According to OFR2, FeCo9 [P-6m2] has a density of electronic states g(E) within roughly 0.4 eV on either side of the Fermi level of 0.930 states/eV per atom, a spin polarisation of the electronic states near the Fermi level of -62.53 % and a max. atomic spin moment ms of 2.516 μB.
At the HSE12s level, the point defect Va(Zr)⁰ (site 3 of 8) in triclinic Zr7As4 [P-1] (44-atom cell) shows a density of electronic states g(E) within roughly 0.4 eV on either side of the Fermi level of 0.526 states/eV per atom.
At the r2SCAN level, the point defect Ga(Mo) (site 1 of 2) in hexagonal MoN [P63/mmc] (1 in 16) shows a density of electronic states g(E) within roughly 0.4 eV on either side of the Fermi level of 0.368 states/eV per atom.
According to HSE06, monoclinic Sr2IrGa2 [C2/m] has a density of electronic states g(E) within roughly 0.4 eV on either side of the Fermi level of 0.534 states/eV per atom.
According to LDA, the point defect Hf(V)⁰ in cubic HfVMn4 [F-43m] (24-atom cell) has a density of electronic states g(E) within roughly 0.4 eV on either side of the Fermi level of 1.541 states/eV per atom, a spin polarisation of the electronic states near the Fermi level of 12.05 %, a net spin magnetization integrated over the cell of 9.214 μB and a max. atomic spin moment ms of 0.708 μB.
According to BLYP, rhombohedral Cu2NiAu3Ag3In6 [R3] (remark: doubtful) has a density of electronic states g(E) within roughly 0.4 eV on either side of the Fermi level of 0.326 states/eV per atom.
According to LDA, the point defect Ga(Hg) in trigonal HgGeSe [P3m1] (16.7% Ga) has a density of electronic states g(E) within roughly 0.4 eV on either side of the Fermi level of 0.282 states/eV per atom.
At the mBEEF level, a neutral Sc vacancy in YScSb2 [P-3m1] (36-atom cell) shows a density of electronic states g(E) within roughly 0.4 eV on either side of the Fermi level of 0.304 states/eV per atom.
At the r2SCAN+SOC level, rhombohedral AgSn2Sb [R-3m] shows a density of electronic states g(E) within roughly 0.4 eV on either side of the Fermi level of 0.425 states/eV per atom.
At the HISS level, orthorhombic TaNiP [Pnma] shows a density of electronic states g(E) within roughly 0.4 eV on either side of the Fermi level of 0.176 states/eV per atom.
According to r2SCAN+SOC, tetragonal Ti6MoFe [I4/mmm] has a density of electronic states g(E) within roughly 0.4 eV on either side of the Fermi level of 1.296 states/eV per atom.
According to r2SCAN+rVV10+SOC, a neutral Hf vacancy in HfTiRh6 [P4/mmm] (32-atom cell) has a density of electronic states g(E) within roughly 0.4 eV on either side of the Fermi level of 0.911 states/eV per atom.
At the LDA level, triclinic In4N2PSb [P1] shows a density of electronic states g(E) within roughly 0.4 eV on either side of the Fermi level of 0.210 states/eV per atom.
At the HSE06 level, the point defect Va(Co)⁰ in rhombohedral Ta2CoAl3 [R-3m] (24-atom cell) shows a density of electronic states g(E) within roughly 0.4 eV on either side of the Fermi level of 0.531 states/eV per atom.
At the LDA level, O substituting for N (next to 3 Hf and 3 V) in HfV3Ga2N2 [P3m1] (1 in 8) shows a density of electronic states g(E) within roughly 0.4 eV on either side of the Fermi level of 0.696 states/eV per atom.
According to HSE06, the point defect La(Mg)⁰ in tetragonal BaMg2LaCo [P4/mmm] (30-atom cell) has a density of electronic states g(E) within roughly 0.4 eV on either side of the Fermi level of 0.556 states/eV per atom.